hexagonal MoN2Na in P63/mmc, No. 194, (11-28)-oriented surface / r2SCAN / surface energy 0.79 J/m2
orthorhombic N11Ni34Zn12 in Amm2, No. 38, (001)-oriented surface, spin polarization neglected / r2SCAN / surface energy 0.65 J/m2
As2O5 in P41212, (101) surface / r2SCAN+rVV10 / surface energy 0.96 J/m2
orthorhombic SbTe3 in Cmcm, No. 63, (150)-oriented surface / r2SCAN+D4 (remark: perhaps lowered by a distortion) / surface energy 0.10 J/m2
trigonal Ge8Sn in P-3, No. 147, (2-1-11)-oriented surface / r2SCAN+rVV10 / surface energy 1.20 J/m2
orthorhombic Ba3NTe in Cmcm, No. 63, (010)-oriented surface / PBEsol / surface energy 0.16 J/m2
cubic IrMgOsTa in F-43m, No. 216, (331)-oriented surface / r2SCAN (remark: may be polar) / surface energy 3.00 J/m2
HoPd2Si in Pnma, (101) surface / r2SCAN / surface energy 1.47 J/m2